Calculated properties

SnGe₂SiO₈ (#10), (001) biaxial strain, ε = -0.5%; PBEsol; static relative permittivity 13
In₂GaAlO₆ (#187), pressure: 8 GPa; r2SCAN; average electron effective mass 0.28 m0